Crystal & Symmetry & Functional & Result \\
\hline
VMgLa2O6 & P21/c & r2SCAN+U & shortest V–O distance 1.87 Å; shortest Mg–O distance 2.05 Å; shortest La–O distance 2.43 Å \\
Mn2PtS6 & C2/m & r2SCAN+rVV10 & shortest Mn–S distance 2.34 Å; shortest Pt–S distance 2.37 Å \\
Ga2NiV & P4/mmm & r²SCAN & shortest Ni–Ga distance 2.62 Å; shortest V–Ga distance 2.62 Å \\
Li2Ba2NpS5 & C2/m & r²SCAN & shortest Li–S distance 2.34 Å; shortest Np–S distance 2.64 Å; shortest Ba–S distance 3.10 Å \\
Al2EuBr8 & P2/c & r2SCAN+rVV10 & shortest Al–Br distance 2.31 Å; shortest Eu–Br distance 3.13 Å \\
GaCa2Sr & Pnma & r²SCAN & shortest Ca–Ga distance 3.21 Å; shortest Sr–Ga distance 3.32 Å \\
PrMo2SbO9 & C2/c & r²SCAN & shortest Mo–O distance 1.74 Å; shortest Sb–O distance 1.99 Å; shortest Pr–O distance 2.43 Å \\
SrKAsCl6 & P312 & r2SCAN+rVV10 & shortest As–Cl distance 2.51 Å; shortest Sr–Cl distance 2.87 Å; shortest K–Cl distance 3.10 Å \\
InAu2Ca6 & Immm & r²SCAN & shortest Ca–Au distance 2.95 Å; shortest Au–In distance 3.26 Å; shortest Ca–In distance 3.34 Å \\
Ni5YP3 & Cmcm & r²SCAN & shortest Ni–P distance 2.12 Å; shortest Y–P distance 2.99 Å \\
YTiP2O8 & C2 & r2SCAN+U & shortest P–O distance 1.52 Å; shortest Ti–O distance 1.93 Å; shortest Y–O distance 2.30 Å \\
C16H16FNO3 & P21 & r2SCAN+rVV10 & shortest C–H distance 1.08 Å; shortest C–N distance 1.28 Å; shortest C–O distance 1.35 Å; shortest C–F distance 1.36 Å; C–C nearest-neighbor distance 1.38 Å \\
Tl3NpBr2F6 & P-3m1 & r²SCAN & shortest Np–F distance 2.07 Å; shortest Tl–F distance 3.05 Å; shortest Tl–Br distance 3.31 Å \\
ordered RbMg0.5Zn0.5F3 & Fm-3m & r²SCAN & shortest Mg–F distance 2.02 Å; shortest Zn–F distance 2.06 Å; shortest Rb–F distance 2.89 Å \\
SrPdSn2Ge & I4mm & r²SCAN & shortest Pd–Ge distance 2.45 Å; shortest Pd–Sn distance 2.69 Å; shortest Sr–Ge distance 3.45 Å \\
ZrP2S6 & Fdd2 & r2SCAN+rVV10 & shortest P–S distance 2.02 Å; shortest Zr–S distance 2.57 Å \\